When ScTaN<sub>2</sub> [P6<sub>3</sub>/mmc, hexagonal] is calculated with r²SCAN, the volume is 10.7 Å³ per atom. We ran r2SCAN, from the optical spectrum on MnCo<sub>5</sub>Ga<sub>6</sub> [Immm, orthorhombic] and found that its plasma energy of the free electrons is 2.83 eV.